DFT results

[GGA-PBEsol] VMnFe4 (P63mc), on the lattice of TaMnFe4 (remark: doubtful): density of states within about 0.4 eV of the Fermi level = 1.314 states/eV per atom, spin polarisation near the Fermi level = -9.91 %, largest spin moment on one atom = 3.145 μB